First-principles data

Q: What does DD-PBE0 on HSE06 geometries give for Sc substituting for Si complexed with an interstitial F atom in 4H-SiC (4H polytype, charge -1, spin 1/2, on the quasi-cubic site of Si, about C1 symmetry, nucleus: Si with 4 C at 1.87 to 1.91 Å, 1.89 Å from the atom with the most spin) (remark: this charge is never the stable one)?
A: The net spin within the atom's Voronoi cell is 0.001 electrons.

Task: estimate the r2SCAN on HSE06 geometries result for In on Hf's site next to interstitial Cu in monoclinic HfO2 [P21/c] (charge -1, spin 1/2, about C1 symmetry, nucleus: Hf with 7 O at 2.08 to 2.30 Å and 1 Cu at 2.58 Å, 2.58 Å from the atom with the most spin) (remark: this charge is never the stable one).
Answer: net spin within the atom's Voronoi cell 0.160 electrons

Q: What does DD-PBE0 on HSE06 geometries give for F on O's site next to F on O's site in HfZrO4 [Pc] (polar orthorhombic phase, Hf and Zr in alternate (001) planes, charge -1, spin 1/2, on the O site with 1 Hf and 2 Zr at a mean 2.11 Å and the O site with 1 Hf and 2 Zr at a mean 2.11 Å, about C1 symmetry, nucleus: Hf with 7 O at 2.04 to 2.26 Å, 5.79 Å from the atom with the most spin) (remark: this charge is never the stable one)?
A: The net spin within the atom's Voronoi cell is 0.006 electrons.

Task: estimate the DD-PBE0 on HSE06 geometries result for Au at a substitutional site complexed with In at a substitutional site in Si (charge +1, spin 1/2, about Cs symmetry, nucleus: Si with 4 Si at 2.35 to 2.36 Å, 3.76 Å from the atom with the most spin).
Answer: net spin within the atom's Voronoi cell 0.020 electrons